Simulation summary

At the rVV10 level, γ-glycine (C2H5NO2) (P31) (at 1 GPa) shows an electron effective mass of 2.24 m_e.

According to HSE, CsH (Pm3̄m) (+2% biaxial strain parallel to (111)) has a theoretical E_g of 3.6 eV. When CsH (Fm-3m) is measured, the band gap is 4.4 eV (at zero pressure).

At the r²SCAN level, KAlSe₂ (I4/mcm) (remark: without LO-TO splitting) shows an ω_max(Γ) of 409 cm-1.

At the MACE-MPA-0 (machine-learned potential) level, chalcopyrite CuAlS2 (I-42d) (-1% biaxial strain in the (110) plane) shows a strain energy E_s of 1.655 meV/atom and an average in-plane stress (σ_xx + σ_yy)/2 (tensile > 0) of -1.413 GPa.

According to GGA-PBEsol, MoAu₅ (P2/m) (-0.8% biaxial strain parallel to (001)) has an average volume per atom of 17 Å³ per atom.

According to rev-vdW-DF2, NbSiSe (P4/nmm) (+0.8% biaxial strain parallel to (001)) has a theoretical E_g of 0.0 eV.

At the r²SCAN level, zinc blende MnTe (-1.5% biaxial strain parallel to (111)) shows a magnetic moment per atom of 2.5 μ_B/atom.

At the HSE level, WMoIrRh (Pmmm) shows a formation energy per atom of -0.3 eV atom⁻¹.